Computed values

Q: What does DFT-PBEsol give for MgBeSnPbAs4 in C2?
A: The mean atomic volume is 25 Å3/atom.